Computed values

compound & system & method & remark & result \\
\hline
Y,Ta-codoped polar orthorhombic ZrO$_2$ (Pca2₁) with 6.25% Y and 6.25% Ta on the cation sites & clamped to the polar phase's (001) plane at 0% biaxial strain, in its own lowest orientation, one quasi-random Zr28Y2Ta2O64 cell & r²SCAN+rVV10 & - & mean net Bader charge of Y 2.25 e; mean net Bader charge of Zr 2.69 e; mean net Bader charge of Ta 3.04 e; mean net Bader charge of O -1.34 e \\
tetragonal (P42/nmc) ZrO2 with Y on 3.12% of the cation sites, Sc on 3.12% of the cation sites and compensating vacancies on 1.56% of the O sites & stress-free, one quasi-random Zr30YScO63 cell & r²SCAN+rVV10 & - & mean net Bader charge of Y 2.26 e; mean net Bader charge of Zr 2.69 e; mean net Bader charge of Sc 2.12 e; mean net Bader charge of O -1.35 e \\
tetragonal (P42/nmc) ZrO2 with Y on 6.25% of the cation sites and compensating vacancies on 1.56% of the O sites & clamped to the polar phase's (111) plane at +1% biaxial strain, in its own lowest orientation, one quasi-random Zr30Y2O63 cell & r²SCAN+rVV10 & - & mean net Bader charge of Y 2.26 e; mean net Bader charge of Zr 2.69 e; mean net Bader charge of O -1.35 e \\
tetragonal Hf$_{0.5}$Zr$_{0.5}$O$_2$ (P42/nmc) whose cation sites are 6.25% Y and 3.12% Ti and whose O sites are 1.56% vacant for charge compensation & stress-free, one quasi-random Zr15Hf14Y2TiO63 cell & r²SCAN+rVV10 & - & mean net Bader charge of Y 2.26 e; mean net Bader charge of Hf 2.74 e; mean net Bader charge of Zr 2.69 e; mean net Bader charge of Ti 2.32 e; mean net Bader charge of O -1.36 e \\
orthorhombic antipolar ZrO$_2$ (space group No. 61, Pbca) containing yttrium on 6.25% and niobium on 6.25% of its cation sites & clamped to the polar phase's (001) plane at -2% biaxial strain, in its own lowest orientation, one quasi-random Zr28Y2Nb2O64 cell & r²SCAN+rVV10 & - & mean net Bader charge of Y 2.25 e; mean net Bader charge of Zr 2.69 e; mean net Bader charge of Nb 2.88 e; mean net Bader charge of O -1.34 e \\
charge-compensated Y-doped tetragonal Hf$_{0.5}$Zr$_{0.5}$O$_2$ (P42/nmc) with Y on 12.5% of cation sites and vacancies on 3.12% of O sites & clamped to the polar phase's (001) plane at +2% biaxial strain, in its own lowest orientation, one quasi-random Hf14Zr14Y4O62 cell & r²SCAN+rVV10 & the tetragonal cell is distorted, and is tetragonal only on average & mean net Bader charge of Y 2.27 e; mean net Bader charge of Hf 2.72 e; mean net Bader charge of Zr 2.68 e; mean net Bader charge of O -1.37 e \\
Y-substituted m-phase Hf$_{0.5}$Zr$_{0.5}$O$_2$ (P21/c) with an Y cation fraction of 6.25% and a compensating O-vacancy fraction of 1.56% & clamped to the polar phase's (111) plane at +2% biaxial strain, in its own lowest orientation, one quasi-random Hf15Zr15Y2O63 cell & r²SCAN+rVV10 & - & mean net Bader charge of Y 2.24 e; mean net Bader charge of Hf 2.71 e; mean net Bader charge of Zr 2.67 e; mean net Bader charge of O -1.35 e \\
polar orthorhombic ZrO$_2$ doped with 6.25% Y (cation-site basis) with both compensating (1.56%) and uncompensated (3.12%) vacancies on the O sites & stress-free, one quasi-random Zr30Y2O61 cell & r²SCAN+rVV10 & - & mean net Bader charge of Y 2.18 e; mean net Bader charge of Zr 2.61 e; mean net Bader charge of O -1.35 e \\
antipolar Pbca polymorph of ZrO$_2$ co-substituted with yttrium (6.25% of metal sites) and cerium (3.12% of metal sites) and compensated by oxygen vacancies (1.56% of oxygen sites) & stress-free, one quasi-random Zr29Y2CeO63 cell & r²SCAN+rVV10 & - & mean net Bader charge of Y 2.25 e; mean net Bader charge of Zr 2.68 e; mean net Bader charge of Ce 2.40 e; mean net Bader charge of O -1.34 e \\
yttrium-doped HfO$_2$ in the polar Pca2_1 phase, Y on 6.25% of cation sites with compensating V_O on 1.56% of O sites & (001) film at +2% biaxial strain, one quasi-random Hf30Y2O63 cell & r²SCAN+rVV10 & - & mean net Bader charge of Y 2.24 e; mean net Bader charge of Hf 2.73 e; mean net Bader charge of O -1.37 e \\
monoclinic (P21/c) HfO2 with Y on 12.5% of the cation sites and compensating vacancies on 3.12% of the O sites, with the dopants filling adjacent cation planes in turn, normal to the polar phase's c axis & stress-free, Hf28Y4O62 cell & r²SCAN+rVV10 & - & mean net Bader charge of Y 2.23 e; mean net Bader charge of Hf 2.72 e; mean net Bader charge of O -1.37 e \\
orthorhombic antipolar ZrO$_2$ (space group No. 61, Pbca) containing yttrium on 12.5% and niobium on 12.5% of its cation sites & stress-free, one quasi-random Zr24Y4Nb4O64 cell & r²SCAN+rVV10 & - & mean net Bader charge of Y 2.25 e; mean net Bader charge of Zr 2.69 e; mean net Bader charge of Nb 2.88 e; mean net Bader charge of O -1.33 e \\
(Y, F)-codoped Pbcn HfO$_2$ with 6.25% of the cations replaced by Y and 3.12% of the anions by F & stress-free, one quasi-random Hf30Y2O62F2 cell & r²SCAN+rVV10 & - & mean net Bader charge of Y 2.28 e; mean net Bader charge of Hf 2.74 e; mean net Bader charge of O -1.37 e; mean net Bader charge of F -0.82 e \\
monoclinic (P21/c) HfO2 with Y on 6.25% of the cation sites and Ta on 6.25% of the cation sites & clamped to the polar phase's (001) plane at -2% biaxial strain, in its own lowest orientation, one quasi-random Hf28Y2Ta2O64 cell & r²SCAN+rVV10 & - & mean net Bader charge of Y 2.23 e; mean net Bader charge of Hf 2.71 e; mean net Bader charge of Ta 3.03 e; mean net Bader charge of O -1.35 e \\
Y,Ce-codoped m-HfO$_2$ (P21/c), 6.25% Y and 3.12% Ce per cation site, compensating V_O on 1.56% of O sites & stress-free, one quasi-random Hf29Y2CeO63 cell & r²SCAN+rVV10 & - & mean net Bader charge of Y 2.24 e; mean net Bader charge of Hf 2.72 e; mean net Bader charge of Ce 2.38 e; mean net Bader charge of O -1.36 e \\
Y-substituted m-phase ZrO$_2$ (P21/c) with an Y cation fraction of 18.8% and a compensating O-vacancy fraction of 4.69% & stress-free, one quasi-random Zr26Y6O61 cell & r²SCAN+rVV10 & - & mean net Bader charge of Y 2.24 e; mean net Bader charge of Zr 2.67 e; mean net Bader charge of O -1.36 e \\
tetragonal (P42/nmc) ZrO2 with Y on 12.5% of the cation sites and compensating vacancies on 3.12% of the O sites, with the dopants clustered on neighbouring sites & stress-free, Zr28Y4O62 cell & r²SCAN+rVV10 & - & mean net Bader charge of Y 2.26 e; mean net Bader charge of Zr 2.69 e; mean net Bader charge of O -1.36 e \\
Y,Ta-codoped polar orthorhombic HfO$_2$ (Pca2₁) with 12.5% Y and 12.5% Ta on the cation sites & stress-free, one quasi-random Hf24Y4Ta4O64 cell & r²SCAN+rVV10 & - & mean net Bader charge of Y 2.25 e; mean net Bader charge of Hf 2.73 e; mean net Bader charge of Ta 3.03 e; mean net Bader charge of O -1.35 e \\
Y,Gd-codoped m-HfO$_2$ (P21/c), 6.25% Y and 6.25% Gd per cation site, compensating V_O on 3.12% of O sites & stress-free, one quasi-random Hf28Y2Gd2O62 cell & r²SCAN+rVV10 & - & mean net Bader charge of Y 2.24 e; mean net Bader charge of Hf 2.71 e; mean net Bader charge of Gd 2.20 e; mean net Bader charge of O -1.37 e \\
Y-substituted m-phase Hf$_{0.5}$Zr$_{0.5}$O$_2$ (P21/c) with an Y cation fraction of 12.5% and a compensating O-vacancy fraction of 3.12% & stress-free, one quasi-random Hf14Zr14Y4O62 cell & r²SCAN+rVV10 & - & mean net Bader charge of Y 2.24 e; mean net Bader charge of Hf 2.71 e; mean net Bader charge of Zr 2.68 e; mean net Bader charge of O -1.36 e \\